Computed values

When NiAs-type niobium(II) sulfide(11-20) surface (8.1 Å thick layer) is calculated with r²SCAN, the mean distance to the nearest neighbour is 2.437 Å, the distance between the film's outermost nuclei is 6.973 Å and the shortest distance between two atoms is 2.338 Å.